DFT results

[r²SCAN] CsO9VW2 [Cccm, No. 66]: net magnetization = 0.00 μ_B/atom